{"compound": "wurtzite AlN", "system": "Cr incorporated on the Al sublattice (Cr_{Al}), charge +1, spin 1, about C3v symmetry, nucleus: Al with 4 N at 1.88 to 1.93 Å, 3.13 Å from the atom with the most spin, mean of 6 alike", "method": "r2SCAN on HSE06 geometries", "quadrupole coupling eQVzz/h of ²⁷Al [MHz]": 3.95, "net spin on the atom (in its Voronoi cell) [electrons]": 0.006}